First-principles data

Compound, Symmetry, Case, Method, Result
TiNb2Mo3(100) surface, Cmm2, film thickness 9.5 Å, r2SCAN+SOC, density of states within about 0.2 eV of the Fermi energy 1.015 states/eV per atom
Pt6Ni5Si, Cmmm, -, PET-OMat-S (machine-learned potential), lowest ω_opt(Γ) (< 0 if imaginary) 67.14 cm-1